Simulation summary

We ran HSE06 hybrid DFT on Al1 B4 C4 Li1 (P6$_3$mc) and found that its calculated energy gap is 1.5 eV.
We ran r²SCAN+rVV10 on rock-salt CdTe (Fm-3m) and found that its calculated energy gap is 0.0 eV. In experiments on CdTe (zinc blende, F-43m), the band gap is 1.5 eV.
We ran r²SCAN+rVV10 on tin selenide (SnSe) (R3m) (NM calculation) and found that its calculated energy gap is 0.2 eV. In the lab, SnSe (orthorhombic distorted rocksalt) shows a band gap of 0.9 eV.
We ran HSE06+D3 on Sb1 Se4 Y1 (Pmn2$_1$) and found that its calculated energy gap is 1.4 eV.
We ran HSE06 hybrid DFT on Mn2CrTeS2 (Ibam) and found that its calculated energy gap is 2.0 eV.
When Ag1 Al1 Cd2 Te4 (I$\bar{4}$2m) is calculated with HSE06 hybrid DFT, the calculated energy gap is 1.8 eV.
When ZnThO3 (Pnma) is calculated with HSE06 hybrid DFT, the calculated energy gap is 5.1 eV.
We ran GW (G0W0@r²SCAN) on Hf1 La2 O5 (C2/c) (start: r²SCAN) and found that its calculated energy gap is 5.7 eV.
We ran r2SCAN meta-GGA on Ta4CuC (P213) and found that its calculated energy gap is 0.0 eV.
When Cs5 Ge2 S6 Te1 (C2/m) is calculated with HSE06 hybrid DFT, the calculated energy gap is 1.9 eV.
When C1 Cs4 I3 N1 (Cm) is calculated with HSE06 hybrid DFT, the calculated energy gap is 5.0 eV.
When As2 Ba1 Ca1 Pt1 (C2/m) is calculated with r2SCAN meta-GGA, the calculated energy gap is 0.0 eV.